First-principles data

| Formula | Space group | Case | experiment | Theory | Remark | Result |
|---|---|---|---|---|---|---|
| BaMg4Ga2Si | P4/mmm, no. 123 | - | - | PET-MAD-S 1.6 (machine-learned potential) | - | lowest optical-branch frequency at the BZ center (negative for an imaginary mode) 88.23 cm^-1 |
| Cd3Sn2ZnO6 | C2 | - | - | DFT-PBEsol | - | lowest optical-branch frequency at the BZ center (negative for an imaginary mode) -66.33 cm^-1 |
| SO2 | Aea2, no. 41 | at a pressure of 3 GPa | - | DFT (LDA) | - | lowest optical-branch frequency at the BZ center (negative for an imaginary mode) 92.05 cm^-1 |
| Mg2Cd2Se3Te | Cm, no. 8 | - | - | PET-OMAD-S (machine-learned potential) | - | lowest optical-branch frequency at the BZ center (negative for an imaginary mode) 44.46 cm^-1 |
| V6PtAl | Pm-3, no. 200 | - | - | PET-MAD-S 1.6 (machine-learned potential) | - | lowest optical-branch frequency at the BZ center (negative for an imaginary mode) 125.9 cm^-1 |
| CaPb2SnTe4 | P4/mmm, no. 123 | under biaxial strain of +2.4% in the (001) plane, other dimensions fixed | - | DFT-PBEsol | - | lowest optical-branch frequency at the BZ center (negative for an imaginary mode) -36.63 cm^-1 |
| LiBa2AgSb2 | P-6m2, no. 187 | - | - | DFT-PBEsol | - | lowest optical-branch frequency at the BZ center (negative for an imaginary mode) 55.73 cm^-1 |
| Ru6AlSi | P4/mmm, no. 123 | - | - | DFT-PBEsol | - | lowest optical-branch frequency at the BZ center (negative for an imaginary mode) -55.03 cm^-1 |
| MgCdSi2P4 | I-4 | +2.4% biaxial strain in the (001) plane, other dimensions held | - | DFT-PBEsol | - | lowest optical-branch frequency at the BZ center (negative for an imaginary mode) 87.42 cm^-1 |
| BaSeBr | Immm | on the lattice of BaSeI | - | DFT-r2SCAN | - | lowest optical-branch frequency at the BZ center (negative for an imaginary mode) 30.26 cm^-1; mean high-frequency relative permittivity 3.269; directionally averaged long-wavelength refractive index 1.808 |
| CaPbCl4 | P4/mmm, no. 123 | - | - | SevenNet-0 (machine-learned potential) | - | lowest optical-branch frequency at the BZ center (negative for an imaginary mode) 21.30 cm^-1 |
| NbTe2Br2 | P-1, no. 2 | - | - | SevenNet-l3i5+D3(BJ) (machine-learned potential) | doubtful: it relaxed to a cell whose proportions differ from the given one's by over 8% | lowest optical-branch frequency at the BZ center (negative for an imaginary mode) 48.74 cm^-1 |
| PdAu2Zn2 | R-3m, no. 166 | - | - | MACE-MPA-0 (machine-learned potential) | - | lowest optical-branch frequency at the BZ center (negative for an imaginary mode) 81.05 cm^-1 |
| greenockite (CdS) | - | uniaxially strained by +2% along [0001], zero transverse strain | unstrained CdS (hexagonal, P63mc): electronic permittivity = 5.3 (298 K); unstrained CdS (wurtzite, P63mc): refractive index = 2.506 (at 589 nm, 293 K) | r2SCAN+D3(BJ)-ATM | - | lowest optical-branch frequency at the BZ center (negative for an imaginary mode) 43.12 cm^-1; mean high-frequency relative permittivity 5.417; directionally averaged long-wavelength refractive index 2.327 |
| BaPbF6 | R-3m, no. 166 | in the BaMoF6 lattice | - | WC | - | lowest optical-branch frequency at the BZ center (negative for an imaginary mode) -93.67 cm^-1 |
| ScBiO4 | P2/c | - | - | DFT-r2SCAN | - | lowest optical-branch frequency at the BZ center (negative for an imaginary mode) 116.7 cm^-1; isotropic average of the lattice thermal conductivity tensor at 300 K 11.56 W/(m K); average lattice thermal conductivity of the isotopically pure crystal at 300 K 11.57 W/(m K) |
| HfRu2P2 | I4/mmm, no. 139 | - | - | DFT-PBEsol | - | lowest optical-branch frequency at the BZ center (negative for an imaginary mode) 79.24 cm^-1 |
| NbAsP | C2/m, no. 12 | shear strain of +2.4% between the [001] and [010] directions | - | SevenNet-0 (machine-learned potential) | - | lowest optical-branch frequency at the BZ center (negative for an imaginary mode) 88.05 cm^-1 |
| In4AsPSb2 | I-4, no. 82 | uniaxially strained by +2% along [001], zero transverse strain | - | MACE-MPA-0+D3(BJ) (machine-learned potential) | - | lowest optical-branch frequency at the BZ center (negative for an imaginary mode) 43.39 cm^-1 |
| Y6AlGaSe4 | C2/m, no. 12 | +1% isotropic strain within the (001) plane | - | PET-OMAD-S (machine-learned potential) | - | lowest optical-branch frequency at the BZ center (negative for an imaginary mode) 57.12 cm^-1 |
| AgCaYF6 | P3, no. 143 | - | - | PET-MAD-S 1.6 (machine-learned potential) | - | lowest optical-branch frequency at the BZ center (negative for an imaginary mode) 25.43 cm^-1 |
| LaPdAs | F-43m | - | - | DFT-PBEsol | - | lowest optical-branch frequency at the BZ center (negative for an imaginary mode) 112.0 cm^-1; optical birefringence (extraordinary minus ordinary) 0.000 |
| CdAl2Te4 | P4/nbm, no. 125 | - | - | DFT-PBEsol | - | lowest optical-branch frequency at the BZ center (negative for an imaginary mode) -54.34 cm^-1 |
| Li2GeSe3 | Imm2, no. 44 | - | - | BLYP | - | lowest optical-branch frequency at the BZ center (negative for an imaginary mode) 57.27 cm^-1 |
| TiAg3Se4 | P-43m, no. 215 | - | - | DFT-PBEsol | - | lowest optical-branch frequency at the BZ center (negative for an imaginary mode) 31.67 cm^-1 |
| antiperovskite Cr3PtN | - | - | - | MACE-MPA-0 (machine-learned potential) | not the ground state | lowest optical-branch frequency at the BZ center (negative for an imaginary mode) 84.03 cm^-1 |
| PbO2 | Pnnm, no. 58 | at a pressure of 4.5 GPa | - | MACE-MPA-0 (machine-learned potential) | - | lowest optical-branch frequency at the BZ center (negative for an imaginary mode) 51.59 cm^-1 |
| La2PdIrGa4 | Amm2, no. 38 | - | - | DFT-HSE06 | - | lowest optical-branch frequency at the BZ center (negative for an imaginary mode) 70.73 cm^-1 |
| Mg2Y | I4/mmm, no. 139 | - | - | optB88-vdW | - | lowest optical-branch frequency at the BZ center (negative for an imaginary mode) 147.2 cm^-1 |
| YCuPb5 | P4/mmm, no. 123 | - | - | DFT-HSE06 | - | lowest optical-branch frequency at the BZ center (negative for an imaginary mode) 37.00 cm^-1 |
| Li2CdThTe4 | P2/m, no. 10 | - | - | DFT-r2SCAN | - | lowest optical-branch frequency at the BZ center (negative for an imaginary mode) 30.60 cm^-1; mean high-frequency relative permittivity 8.362; directionally averaged long-wavelength refractive index 2.892 |
| Mo2Ru3 | I4/mmm, no. 139 | - | - | PET-OMat-S (machine-learned potential) | - | lowest optical-branch frequency at the BZ center (negative for an imaginary mode) 92.34 cm^-1 |